Computed values

| compound | symmetry | system | functional | remark | result |
|---|---|---|---|---|---|
| bct tin | I4/mmm | biaxial ε∥ = -2.4%, (110) plane | DFT (LDA) | doubtful | total energy per atom referenced to zero strain 7.130 meV/atom |
| Ta2Nb3C2N3 | Amm2 | +1.2% biaxial strain in the (001) plane | MACE-MPA-0 (machine-learned potential) | - | total energy per atom referenced to zero strain 6.412 meV/atom; average of the two in-plane principal stresses (tension taken as positive) 7.480 GPa |
| wurtzite gallium nitride | P6₃mc | -0.5% [112̄0] uniaxial strain | Stillinger-Weber (force field) | - | total energy per atom referenced to zero strain 0.252 meV/atom; σ (uniaxial, tension positive) -1.402 GPa |
| WMoSe₄ | P6̄m2 | +2.4% [11̄00]/[112̄0] shear strain | GFN1-xTB (tight binding) | - | total energy per atom referenced to zero strain 2.213 meV/atom; shear stress τ 1.524 GPa |
| MnTiCl₆ | - | ultrathin sheet, biaxial in-plane strain ε = +2.4% | CHGNet 0.3.0 (machine-learned potential) | - | total energy per atom referenced to zero strain 3.871 meV/atom; avg. in-plane σ2D (tension > 0) 0.472 N/m |
| SnGeS₃Se | Ima2 | biaxial ε∥ = +1.5%, (001) plane | DFT (PBEsol) | - | total energy per atom referenced to zero strain 2.630 meV/atom; average of the two in-plane principal stresses (tension taken as positive) 1.315 GPa |
| magnesium tin nitride | R3m | +2% [0001] uniaxial strain | SevenNet-0+D3(BJ) (machine-learned potential) | - | total energy per atom referenced to zero strain 3.569 meV/atom; σ (uniaxial, tension positive) 4.025 GPa |
| high quartz (silica) | - | biaxial ε∥ = +4.5%, (0001) plane | rigid-ion Morse (force field) | - | total energy per atom referenced to zero strain 25.15 meV/atom; average of the two in-plane principal stresses (tension taken as positive) 6.366 GPa |
| Cd₄SSeTe₂ | P3m1 | -1% [0001] uniaxial strain | MACE-MPA-0 (machine-learned potential) | - | total energy per atom referenced to zero strain 0.505 meV/atom; σ (uniaxial, tension positive) -0.498 GPa |
| PtNiO₄ | C2/m | biaxial ε∥ = -2%, (100) plane | PBE+D3(BJ) | - | total energy per atom referenced to zero strain 11.15 meV/atom; average of the two in-plane principal stresses (tension taken as positive) -7.942 GPa |
| titanium monosilicide | Cmmm | under uniaxial strain of +2% in the [010] direction, other dimensions fixed | MACE-MPA-0 (machine-learned potential) | - | total energy per atom referenced to zero strain 1.795 meV/atom; σ (uniaxial, tension positive) 1.987 GPa |
| RuCo3Si4 | R3 | -2% biaxial strain in the (0001) plane | MACE-MPA-0 (machine-learned potential) | - | total energy per atom referenced to zero strain 12.15 meV/atom; average of the two in-plane principal stresses (tension taken as positive) -8.769 GPa |
| HfZr₇N₈ | I4/mmm | +1% [100] uniaxial strain | PET-OMat-S (machine-learned potential) | - | total energy per atom referenced to zero strain 1.604 meV/atom; σ (uniaxial, tension positive) 4.149 GPa |
| K₂TaNbO₆ | R3m | (0001) in-plane biaxial strain of -2.25%, no out-of-plane cell relaxation | DFT (LDA) | - | total energy per atom referenced to zero strain 18.99 meV/atom; average of the two in-plane principal stresses (tension taken as positive) -11.12 GPa |
| TlTaS3 | Pnma | +0.75% uniaxial strain along [100] | DFT (r2SCAN) | - | total energy per atom referenced to zero strain 0.060 meV/atom; σ (uniaxial, tension positive) 0.141 GPa |
| antimony selenide | - | ultrathin sheet, biaxial in-plane strain ε = -2% | SevenNet-0 (machine-learned potential) | - | total energy per atom referenced to zero strain 2.561 meV/atom; avg. in-plane σ2D (tension > 0) -0.430 N/m |
| rock-salt KCl | Fm-3m | -2.4% biaxial strain in the (001) plane | MACE-MPA-0 (machine-learned potential) | - | total energy per atom referenced to zero strain 4.700 meV/atom; average of the two in-plane principal stresses (tension taken as positive) -1.024 GPa |
| Na2Li3F5 | I4/mmm | +3% biaxial strain in the (001) plane, other dimensions held | DFT (PBEsol) | - | total energy per atom referenced to zero strain 6.709 meV/atom; average of the two in-plane principal stresses (tension taken as positive) 3.278 GPa |
| In₃ScAl₂N₆ | P31m | -2.4% [112̄0] uniaxial strain | DFT (PBE) | - | total energy per atom referenced to zero strain 4.336 meV/atom; σ (uniaxial, tension positive) -4.081 GPa |
| NaC | I41/acd | +1.5% biaxial strain in the (001) plane | PET-OMAD-S (machine-learned potential) | - | total energy per atom referenced to zero strain 1.562 meV/atom; average of the two in-plane principal stresses (tension taken as positive) 0.941 GPa |
| chalcopyrite copper gallium diselenide | - | biaxial ε∥ = -0.8%, (001) plane | DFT (LDA) | - | total energy per atom referenced to zero strain 0.786 meV/atom; average of the two in-plane principal stresses (tension taken as positive) -0.750 GPa |
| Cd₂ZnTe₃ | Cm | +0.5% [001] uniaxial strain | Stillinger-Weber (force field) | - | total energy per atom referenced to zero strain 0.134 meV/atom; σ (uniaxial, tension positive) 0.270 GPa |
| Ca₄HfN₄ | P1̄ | biaxial ε∥ = -2%, (100) plane | DFT (PBEsol) | - | total energy per atom referenced to zero strain 7.013 meV/atom; average of the two in-plane principal stresses (tension taken as positive) -3.286 GPa |
| Na₃Cr₃GeO₈ | P2/m | -2% [010] uniaxial strain | PET-OMat-S (machine-learned potential) | - | total energy per atom referenced to zero strain 3.780 meV/atom; σ (uniaxial, tension positive) -5.359 GPa |